First-principles data

formula; space group; system; method; remark; result
Zn3CuO; Pm-3m, cubic; -; PET-OMat-S (machine-learned potential); -; "G_H 10.14 GPa; Young's modulus (Voigt–Reuss–Hill average) 29.31 GPa; C11 99.03 GPa; C12 85.33 GPa; C44 13.18 GPa; Voigt-Reuss-Hill Poisson ratio ν_VRH 0.446"
Ga3AlSe2S2; P3m1, trigonal; -1.2% strain applied along the [1-100] axis; rev-vdW-DF2; -; "m_h* (harmonic average over directions) 0.375 m₀; strain energy 1.045 meV/atom; uniaxial normal stress (compression negative) -1.118 GPa"
HfTiO4; Pm; -; LDA; doubtful; conduction-band effective mass 1.99 m₀
In2AlSbAs2; Imm2; -; PBEsol; -; cell volume per atom 28.4 A^3/atom
TiRhCuSn; F-43m, cubic; -; LDA; -; cell volume per atom 14.7 A^3/atom
La2CCl2; P-3m1, trigonal; -; LDA; -; m_h* (harmonic average over directions) 1.989 m₀
kyanite (Al2SiO5); -; -; PBEsol; -; conduction-band effective mass 0.40 m₀
Ag7Cd; Fm-3m, cubic; using the Ag7In cell parameters; r²SCAN; doubtful; "polycrystalline transverse sound velocity 1.303 km/s; Debye temperature from elastic wave velocities 168.5 K"